First-principles data

monoclinic HfO2 (P21/c), Li on Hf's site, net spin 0 μB at charge -1 and 1 μB at charge -2, in a metastable form at charge -2 by r²SCAN (remark: one charge is never the lowest (negative U)) -> total mass-weighted distortion ΔQ (-1/-2) 6.80 amu^½ Å, largest atom displacement on changing charge state, -1/-2 0.91 angstrom